| Compound | Symmetry | Case | Method | Result |
|---|---|---|---|---|
| PtTl | P6/mmm, hexagonal | (0001) face, slab: large | DFT-r2SCAN | H adsorption energy (r2SCAN) -0.39 eV; S adsorption energy (r2SCAN) -0.65 eV; E_ads(H) − E_ads(S) (r2SCAN) 0.26 eV |
| Nd₂IrAg | P2₁/m, monoclinic | (001) face | DFT-r2SCAN | H adsorption energy (r2SCAN) -0.43 eV |